DFT results

At the DFT-r2SCAN level, CeCoIn5 (space group #123) shows a largest atomic moment of 1.06 μB, a magnetisation of 0.00 T and a size of the spin polarisation at Fermi level of 0.00 %.

According to DFT-r2SCAN, the (21-30) surface of Hf2PdAl3 (space group P63/mmc) has a surface energy of 1.96 J/m2.

At the DFT-PBEsol level, ZrCu2P2 (space group P-3m1) shows a formation energy of -0.73 eV/atom.

At the DFT-r2SCAN level, the NbW8(10-11) surface (space group #148) shows a surface energy of 3.81 J/m2.

According to r²SCAN+rVV10, Cr2UO6 (space group #162) has a largest atomic moment of 2.28 μB, a magnetisation of 0.00 T and a lead of parallel spins over the best other order of -52 meV per magnetic atom.

At the band alignment in G0W0 (on r²SCAN's bands) level, the CsHoCdTe3(010) surface (space group #63) (remark: 4f levels left out) shows an ionisation energy by G0W0 of 3.72 eV and an electron affinity by G0W0 at the most stable face of 0.83 eV.

According to DFT-PBEsol, the Nb3B2(111) surface (space group #127) has a work function of 4.42 eV. In the lab, Nb3B2 (P4/mbm) shows a work function of 3.3 eV (thermionic emission).

At the DFT-r2SCAN level, Ruddlesden-Popper Sr2TiO4 (space group I4/mmm) shows a mean surface energy of the equilibrium shape of 0.956 J/m², a share of the equilibrium shape on its main form of face of 38 %, a flatness of the equilibrium shape of 1.24, an elongation of the equilibrium shape of 1, a sphericity of the equilibrium shape of 0.88 and a formation energy of a 5 nm particle of -3.235 eV per atom.